We ran PBEsol on Nb2WVO8 [P2/m] (remark: doubtful: it includes the strain energy of another functional's geometry) and found that its E_form is -2.39 eV per atom. We ran PBEsol on a (11-20) slab of CdPbSe2 [R-3m] (8.3 Å thick film) and found that its γ_surf is 0.37 J/m^2.